Computed values

the gas-phase reaction LaBr2 → LaBr + Br was studied in PBE0-D3(BJ), where its La-Br bond length to the leaving ligand in the reactant equals 2.700 Å, its total WMBO to the leaving ligand equals 1.14, its relaxed force constant of the bond that breaks equals 146 N/m, its net Bader charge on the leaving group in the reactant equals -0.68 e and its D$_{e}$ (frozen fragment geometries) equals 463 kJ/mol.